Computed values

SnPt6Cr [P4/mmm, tetragonal] by rVV10 => density of states within about 0.2 eV of the Fermi level 1.147 states/eV per atom, spin polarisation near the Fermi level 51.46 %, largest spin moment on one atom 2.872 μB
Zr3Se2 [I4/mmm, tetragonal], at a pressure of 4.5 GPa by GFN1-xTB (tight binding) => density of states within about 0.2 eV of the Fermi level 2.784 states/eV per atom
Sn2LiCa4 [R-3m, rhombohedral] by DFT (LDA) => computed band gap 0.0 eV
Ni7Cr [P4/mmm, tetragonal] by DFT-r2SCAN (remark: doubtful) => volume 11 Å³/atom
Sn5Ge3O8 [P4mm, tetragonal], ordered P4mm structure with 50% unlike-atom pairs by r²SCAN+rVV10 => formation energy -1.3 eV/atom
L12 Al3Ti, biaxially strained by +1.5% in the (001) plane by WC => computed band gap 0.0 eV; vs lab value: unstrained Al3Ti (phase not stated): band gap 0 eV (metallic, no gap)
CuAuBa2P2 [P-6m2, hexagonal], at a pressure of 6 GPa by DFT-r2SCAN => density of states within about 0.2 eV of the Fermi level 0.136 states/eV per atom
Mn4Ti6ZrHf [I4/mmm, tetragonal], at a pressure of 5 GPa by r²SCAN+rVV10+SOC (remark: doubtful: the average over energy may be far from the value at the Fermi level itself, and can even change the other way) => density of states within about 0.4 eV of the Fermi level 1.080 states/eV per atom